Computed values

With r2SCAN meta-GGA, we obtain for an O atom (bonded to 3 In and 1 Zn; 3.27 Å from the defect) at an O vacancy holding two H (charge 0; as two H on metals; the missing O was bonded to 2 In and 1 Ga; nearest metals Ga at 1.8 Å, In at 2.3 Å, In at 2.4 Å, Ga at 3.2 Å and Ga at 3.4 Å) in a-InGaZnO4 (low density, 5.24 g/cc) (remark: such values missed their lab check; a learned potential made the glass; the sign means little, as η is near 1) a ¹⁷O C_Q of -2.36 MHz and an asymmetry parameter of the nuclear quadrupole interaction of 0.93.

With HSE06 on r²SCAN geometries, we obtain for an O atom (bonded to 1 In, 1 Ga and 2 Zn; 3.10 Å from the defect) at interstitial H (charge -1; as a hydroxyl; nearest metals Zn at 2.4 Å, Zn at 2.6 Å, Ga at 2.7 Å, In at 2.8 Å and In at 2.8 Å) in amorphous multicomponent oxide with In, Ga and Zn cations in a mole ratio of 4:2:3 (remark: such values missed their lab check; a learned potential made the glass; metals trap two of the electrons, and in HSE06 such forms are almost never as stable as charge +1) a ¹⁷O C_Q of 2.49 MHz.

With r2SCAN meta-GGA, we obtain for an O atom (bonded to 2 In, 1 Ga and 1 Zn; 3.27 Å from the defect) at an O vacancy holding two H (charge +2; as one H on metal and a hydroxyl; the missing O was bonded to 1 In, 1 Ga and 1 Zn; nearest metals Ga at 1.8 Å, Zn at 2.1 Å, In at 2.1 Å, Ga at 3.0 Å and Zn at 3.6 Å) in amorphous multicomponent oxide with In, Ga and Zn cations in a mole ratio of 2:1:1 (remark: such values missed their lab check; a learned potential made the glass; includes a lasting rearrangement of the glass) a ¹⁷O C_Q of 2.93 MHz and an asymmetry parameter of the nuclear quadrupole interaction of 0.73.

With LAK on r²SCAN geometries, we obtain for an O atom (bonded to 1 Ga and 2 Zn; 3.54 Å from the defect) at an O vacancy (charge 0; the missing O was bonded to 2 Ga and 1 Zn; nearest metals Ga at 1.5 Å, Ga at 1.6 Å, Zn at 2.0 Å, Zn at 2.7 Å and Zn at 3.6 Å) in a-Ga-Zn-O (cation ratio Ga:Zn = 1:2) (remark: such values missed their lab check; a learned potential made the glass) a ¹⁷O C_Q of 4.76 MHz.

Calculations on an O atom (bonded to 3 Ga at 1.80 to 1.99 Å) in a-In-Ga-O (cation ratio In:Ga = 1:1) (undefected host, quenched structure no. 1) with LAK on r²SCAN geometries (remark: such values missed their lab check; a learned potential made the glass) yield a ¹⁷O C_Q of 4.84 MHz.

With r2SCAN meta-GGA, we obtain for an O atom (of a hydroxyl; neighbours Ga at 1.94 Å (which has 4 O), Zn at 2.06 Å (4 O), In at 2.57 Å (6 O); H at 0.970 Å; 0.97 Å from the defect) at interstitial H (charge -1; as a hydroxyl; nearest metals Ga at 2.5 Å, Zn at 2.7 Å, In at 2.8 Å, Ga at 3.4 Å and Zn at 3.6 Å) in amorphous In-Ga-Zn oxide (In:Ga:Zn = 1:1:4) (remark: such values missed their lab check; a learned potential made the glass; metals trap two of the electrons, and in HSE06 such forms are almost never as stable as charge +1; includes a lasting rearrangement of the glass) a ¹⁷O C_Q of -6.23 MHz and an asymmetry parameter of the nuclear quadrupole interaction of 0.28.

Calculations on an O atom (bonded to 2 Ga and 1 Zn; 2.52 Å from the defect) at interstitial H (charge -1; as H on metal; nearest metals Ga at 1.6 Å, Zn at 1.8 Å, Ga at 3.0 Å, Ga at 3.3 Å and Zn at 3.4 Å) in amorphous multicomponent oxide with In, Ga and Zn cations in a mole ratio of 1:3:2 with r2SCAN meta-GGA (remark: such values missed their lab check; a learned potential made the glass; usually not the lowest form at this charge) yield a ¹⁷O C_Q of 4.83 MHz and an asymmetry parameter of the nuclear quadrupole interaction of 0.72.

Calculations on an O atom (bonded to 1 In and 3 Zn; 3.99 Å from the defect) at interstitial H (charge -1; as a hydroxyl; nearest metals In at 2.3 Å, Zn at 2.4 Å, Zn at 2.5 Å, Zn at 2.5 Å and Zn at 2.6 Å) in a-In-Zn-O (cation ratio In:Zn = 1:5) with HSE06 on r²SCAN geometries (remark: such values missed their lab check; a learned potential made the glass; metals trap two of the electrons, and in HSE06 such forms are almost never as stable as charge +1; the sign means little, as η is near 1) yield a ¹⁷O C_Q of 2.12 MHz.

With LAK on r²SCAN geometries, we obtain for an O atom (bonded to 2 In and 1 Zn at 1.89 to 2.07 Å) in amorphous In-Ga-Zn oxide (In:Ga:Zn = 2:2:1) (defect-free, quenched sample 2) (remark: such values missed their lab check; a learned potential made the glass) a ¹⁷O C_Q of 5.49 MHz.

Calculations on an O atom (bonded to 3 In; to 4 In without the defect; 1.48 Å from the defect) at an O vacancy (charge +2; the missing O was bonded to 4 In; nearest metals In at 2.2 Å, In at 2.3 Å, In at 2.3 Å, In at 2.7 Å and In at 3.6 Å) in In2O3 in the amorphous phase with LAK on r²SCAN geometries (remark: such values missed their lab check; a learned potential made the glass; includes a lasting rearrangement of the glass) yield a ¹⁷O C_Q of 2.92 MHz.

With LAK on r²SCAN geometries, we obtain for an O atom (bonded to 2 In and 2 Zn at 2.02 to 2.25 Å) in amorphous multicomponent oxide with In, Ga and Zn cations in a mole ratio of 3:1:2 (undefected host, quenched structure no. 6) (remark: such values missed their lab check; a learned potential made the glass) a ¹⁷O C_Q of -2.73 MHz.

Calculations on an O atom (bonded to 1 In and 3 Zn; 3.91 Å from the defect) at an O vacancy holding two H (charge +2; as one H on metal and a hydroxyl; the missing O was bonded to 2 In and 2 Zn; nearest metals In at 2.0 Å, Zn at 2.5 Å, In at 2.8 Å, Zn at 3.1 Å and Zn at 3.5 Å) in amorphous multicomponent oxide with In, Ga and Zn cations in a mole ratio of 1:1:2 with r2SCAN meta-GGA (remark: such values missed their lab check; a learned potential made the glass) yield a ¹⁷O C_Q of -2.60 MHz and an asymmetry parameter of the nuclear quadrupole interaction of 0.43.

Calculations on an O atom (bonded to 2 In and 2 Ga; 3.96 Å from the defect) at interstitial H (charge -1; as a hydroxyl; nearest metals Ga at 2.4 Å, In at 2.5 Å, Ga at 2.8 Å, Ga at 2.9 Å and In at 3.0 Å) in amorphous multicomponent oxide with In, Ga and Zn cations in a mole ratio of 1:2:1 with r2SCAN meta-GGA (remark: such values missed their lab check; a learned potential made the glass; it may ionize in a larger cell; metals trap two of the electrons, and in HSE06 such forms are almost never as stable as charge +1; includes a lasting rearrangement of the glass) yield a ¹⁷O C_Q of 3.23 MHz and an asymmetry parameter of the nuclear quadrupole interaction of 0.44.

Calculations on an O atom (bonded to 3 In; 2.79 Å from the defect) at an O vacancy holding two H (charge +2; as one H on metal and a hydroxyl; the missing O was bonded to 2 In and 2 Ga; nearest metals Ga at 2.0 Å, In at 2.2 Å, Ga at 2.2 Å, In at 2.7 Å and Ga at 3.4 Å) in a-In-Ga-O (cation ratio In:Ga = 3:1) with LAK on r²SCAN geometries (remark: such values missed their lab check; a learned potential made the glass) yield a ¹⁷O C_Q of 4.85 MHz.